Calculated properties

Q: What does HSE give for SeSi in P6_3mc, No. 186?
A: The calculated smallest valence-to-conduction band gap at the same k-point is 1.282 eV.